Compound	Space group	Functional	Remark	Result
La3As2	C2/m	DFT-PBEsol	-	DOS within ~0.4 eV of EF 0.884 states/eV per atom; maximum phonon frequency at Γ (simulation cell) 177.3 cm⁻¹
Sr2RuGa	#160	DFT-HSE06	-	DOS within ~0.2 eV of EF 0.596 states/eV per atom; mean Fermi velocity ⟨vF⟩ 5.024 10⁵ m/s
Ti2Zr4N3	#8	DFT-r2SCAN	doubtful	electrical resistivity at 300 K 97 μΩ cm
FrRbNa2OBr2	#107	DFT-HSE06	-	calculated E_gap 2.5 eV
CaCdSn2P4	I-4	r2SCAN+D3(BJ)-ATM	-	V/N 27 Å³/atom
Ba2CoGa	R3m	DFT-HSE06	-	V/N 36 Å³/atom
Zr3AlC	#221	HISS	-	Poisson's ratio νH in the Hill approximation 0.237; polycrystalline longitudinal sound velocity 7.049 km/s; isotropic aggregate VS 4.140 km/s; Debye temperature from elastic wave velocities 519.8 K
Al4RhNi	#97	HSE12s	without LO-TO splitting	top zone-centre optical mode 379 cm⁻¹